In0.25Ga0.75N/In0.0625Al0.9375N heterostructure, coherently strained to (0001)-oriented GaN by HSE06 + SOC (remark: this method failed a lab check: barrier for holes) -> hole barrier from the first layer into the second 0.781 eV
β-Al0.25In0.25Ga1.5O3/β-Al1.5In0.25Ga0.25O3 heterostructure, coherently strained to (−201)-oriented β-Al0.5In0.25Ga1.25O3 by a dielectric-dependent hybrid + SOC (remark: this method failed a lab check: barrier for holes) -> hole barrier from the first layer into the second 0.308 eV
β-Al0.25Ga1.75O3/β-Al1.25Ga0.75O3 heterostructure, coherently strained to (010)-oriented β-AlGaO3 by a dielectric-dependent hybrid + SOC (remark: this method failed a lab check: barrier for holes) -> hole barrier from the first layer into the second 0.105 eV
Si0.03125Ge0.96875/ZnSe0.5625Te0.4375 heterostructure, coherently strained to (110)-oriented In0.125Ga0.875As by HSE06 + SOC -> hole barrier from the first layer into the second 0.948 eV, calculated first layer's gap 0.546 eV, calculated second layer's gap 1.94 eV
Al0.875Ga0.125N/GaN heterostructure, coherently strained to (0001)-oriented GaN by HSE06 + SOC (remark: this method failed a lab check: barrier for holes) -> hole barrier from the first layer into the second -0.474 eV
AlAs0.625P0.375/Zn0.4375Cd0.5625S heterostructure, coherently strained to (110)-oriented Ge by HSE06 + SOC -> hole barrier from the first layer into the second 1.01 eV, calculated first layer's gap 1.99 eV, calculated second layer's gap 2.50 eV
β-Al0.25Ga1.75O3/β-AlIn0.25Ga0.75O3 heterostructure, coherently strained to (010)-oriented β-AlIn0.25Ga0.75O3 by a dielectric-dependent hybrid + SOC (remark: this method failed a lab check: barrier for holes) -> hole barrier from the first layer into the second 0.123 eV
SrSnO3/PbSnO3 heterostructure, coherently strained to (001)-oriented SrHfO3 by a dielectric-dependent hybrid + SOC -> hole barrier from the first layer into the second -1.16 eV, calculated first layer's gap 4.11 eV, calculated second layer's gap 3.03 eV
Al0.1875Ga0.8125As/MgS heterostructure, coherently strained to (110)-oriented GaAs by HSE06 + SOC -> hole barrier from the first layer into the second 2.68 eV, calculated first layer's gap 1.53 eV, calculated second layer's gap 4.53 eV
β-Al0.25Ga1.75O3/β-Al1.5In0.5O3 heterostructure, coherently strained to (−201)-oriented β-Al0.25Ga1.75O3 by a dielectric-dependent hybrid + SOC (remark: this method failed a lab check: barrier for holes) -> hole barrier from the first layer into the second 0.0110 eV
BaSnO3/PbZr0.25Sn0.75O3 heterostructure, coherently strained to (001)-oriented BaSnO3 by a dielectric-dependent hybrid + SOC -> hole barrier from the first layer into the second -1.01 eV, calculated first layer's gap 3.03 eV, calculated second layer's gap 3.41 eV
In0.4375Ga0.5625As/In0.4375Al0.3125Ga0.25P on GaAs0.9375P0.0625(001) by HSE06 + SOC -> hole barrier from the first layer into the second 0.826 eV, calculated first layer's gap 0.788 eV
β-Al0.25In0.25Ga1.5O3/β-Al1.25In0.25Ga0.5O3 heterostructure, coherently strained to (−201)-oriented β-Al0.5Ga1.5O3 by a dielectric-dependent hybrid + SOC (remark: this method failed a lab check: barrier for holes) -> hole barrier from the first layer into the second 0.240 eV
AlAs0.4375P0.5625/MgS heterostructure, coherently strained to (110)-oriented GaAs by HSE06 + SOC -> hole barrier from the first layer into the second 2.15 eV, calculated first layer's gap 1.99 eV, calculated second layer's gap 4.53 eV
β-Al0.75In0.25GaO3/β-Al1.5Ga0.5O3 on β-Al0.5Ga1.5O3(001) by a dielectric-dependent hybrid + SOC (remark: this method failed a lab check: barrier for holes) -> hole barrier from the first layer into the second 0.264 eV
YLuO3/KTaO3 on YLuO3(001) by a dielectric-dependent hybrid + SOC -> hole barrier from the first layer into the second 0.250 eV, calculated first layer's gap 6.36 eV, calculated second layer's gap 3.61 eV
β-In0.5Ga1.5O3/β-Al0.25Ga1.75O3 heterostructure, coherently strained to (010)-oriented β-In0.25Ga1.75O3 by a dielectric-dependent hybrid + SOC (remark: this method failed a lab check: barrier for holes) -> hole barrier from the first layer into the second -0.0315 eV
PbTiO3/SrHf0.25Sn0.75O3 heterostructure, coherently strained to (001)-oriented GdScO3 by a dielectric-dependent hybrid + SOC -> hole barrier from the first layer into the second 1.79 eV, calculated first layer's gap 2.42 eV, calculated second layer's gap 5.60 eV
NaSbO3/PbTiO3 heterostructure, coherently strained to (001)-oriented NaSbO3 by a dielectric-dependent hybrid + SOC -> hole barrier from the first layer into the second -2.34 eV, calculated first layer's gap 3.82 eV, calculated second layer's gap 2.22 eV
β-Al0.25Ga1.75O3/β-AlGaO3 heterostructure, coherently strained to (001)-oriented β-Al0.25Ga1.75O3 by a dielectric-dependent hybrid + SOC (remark: this method failed a lab check: barrier for holes) -> hole barrier from the first layer into the second 0.0850 eV
β-Al1.5Ga0.5O3/β-Al1.25Ga0.75O3 heterostructure, coherently strained to (001)-oriented β-Al1.25Ga0.75O3 by a dielectric-dependent hybrid + SOC (remark: this method failed a lab check: barrier for holes) -> hole barrier from the first layer into the second -0.0870 eV
PbHf0.25Ti0.75O3/SrSnO3 on BaHf0.25Ti0.75O3(001) by a dielectric-dependent hybrid + SOC -> hole barrier from the first layer into the second 1.62 eV, calculated first layer's gap 2.48 eV, calculated second layer's gap 4.32 eV
Si0.0625Ge0.84375Sn0.09375/Si heterostructure, coherently strained to (110)-oriented Si0.78125Ge0.21875 by HSE06 + SOC -> hole barrier from the first layer into the second 1.08 eV, calculated first layer's gap 0.0546 eV, calculated second layer's gap 1.06 eV
GaN/Al0.6875Ga0.3125N heterostructure, coherently strained to (10−10)-oriented GaN by HSE06 + SOC (remark: this method failed a lab check: barrier for holes) -> hole barrier from the first layer into the second 0.361 eV